{"formula": "triclinic Li₄CoFeO₆", "sg": "#1", "xc": "r²SCAN+U shifted to the HSE06 gap", "RI (long-wavelength limit)": 2.43, "high-frequency dielectric constant": 5.91, "real part of the complex refractive index at 589 nm": 2.78, "static electronic birefringence": 0.444, "birefringence Δn at 589 nm": 0.617, "direct absorption onset at α = 1 μm⁻¹ [eV]": 2.13}
{"formula": "triclinic C₁₃H₁₁ClO₃S", "sg": "#2", "xc": "r²SCAN+rVV10", "⟨V_Bader⟩(C) [Å^3]": 10.7, "⟨V_Bader⟩(H) [Å^3]": 6.5, "⟨V_Bader⟩(O) [Å^3]": 17.2, "⟨V_Bader⟩(S) [Å^3]": 5.6, "⟨V_Bader⟩(Cl) [Å^3]": 29.9}
{"formula": "monoclinic Ba₂Mg₃Ge₄", "sg": "#12", "xc": "r2SCAN", "Ge–Ge nearest-neighbor distance [angstrom]": 2.54, "closest Mg–Ge contact distance [angstrom]": 2.74, "closest Ba–Ge contact distance [angstrom]": 3.42}
{"formula": "monoclinic SrPd₃P", "sg": "#8", "xc": "r2SCAN", "unscreened Drude plasma energy [eV]": 2.96, "smallest principal value of unscreened ħω_p [eV]": 2.54, "energy of the lowest-lying plasmon [eV]": 11.34, "fraction of incident sunlight absorbed by an opaque specimen [%]": 50, "daylight transmission at 10 nm thickness [%]": 29, "width of the hyperbolic region [eV]": 0.00}
{"formula": "tetragonal SrMgAuGe₂", "sg": "#119", "xc": "r2SCAN", "volume-specific absorption cross-section σ_abs/V of a small sphere in H₂O (400–700 nm) [μm²/μm³]": 14, "volume-specific absorption cross-section σ_abs/V of a small sphere in H₂O (700–1350 nm) [μm²/μm³]": 9.3}
{"formula": "triclinic C₁₁H₁₂ClFN₂O₂", "sg": "#2", "xc": "r²SCAN+rVV10", "electron density-of-states effective mass [m0]": 7.3, "Nc at 300 K [per cm³]": 5e+20, "gap to the next-higher conduction band [eV]": 0.01, "mh* [m0]": 7.2, "density-of-states mass md* for holes [m0]": 9.6, "effective density of states at the valence band edge at 300 K [per cm³]": 7.5e+20}
{"formula": "triclinic Rb₂VTe₃", "sg": "#2", "xc": "r²SCAN+rVV10", "maximum spin moment within an atomic sphere [Bohr magnetons]": 0.89}
{"formula": "monoclinic HgCrPuO₆", "sg": "#14", "xc": "r2SCAN", "closest Cr–O contact distance [angstrom]": 1.60, "closest Pu–O contact distance [angstrom]": 1.84, "closest Hg–O contact distance [angstrom]": 2.01}
{"formula": "rhombohedral TlZn₂NpBr₈", "sg": "#148", "xc": "r²SCAN+rVV10", "magnetization M [μB per atom]": 0.33}
{"formula": "hexagonal Pt₂GaSn", "sg": "#187", "xc": "r2SCAN", "5d orbital population per Pt atom (occupied states)": 9.0, "DOS-weighted average of E − EF over occupied Pt 5d states [eV]": -3.80, "4s orbital population per Ga atom (occupied states)": 1.3, "DOS-weighted average of E − EF over occupied Ga 4s states [eV]": -6.55, "4p orbital population per Ga atom (occupied states)": 2.0, "DOS-weighted average of E − EF over occupied Ga 4p states [eV]": -3.83}
{"formula": "tetragonal Hf₂Ru₅GaSi₂", "sg": "#127", "xc": "r2SCAN", "magnitude of CQ(Ga) [MHz]": 14.7, "frequency of the uppermost Ga NQR line [MHz]": 7.35, "Vzz(Si) [×10²¹ V/m²]": 0.85, "electric field gradient asymmetry η at the silicon nucleus": 0.42}
{"formula": "monoclinic K₂NaHoCl₆", "sg": "#14", "xc": "r²SCAN+rVV10 shifted to the HSE06 gap", "RI (long-wavelength limit)": 1.65, "high-frequency dielectric constant": 2.71, "real part of the complex refractive index at 589 nm": 1.67, "static electronic birefringence": 0.003, "birefringence Δn at 589 nm": 0.003, "V-number": 46}